ordered Ta0.5Nb0.5O2 in No. 65, at 12 GPa by GGA-PBEsol → density of states within about 0.2 eV of the Fermi energy 0.447 states/eV per atom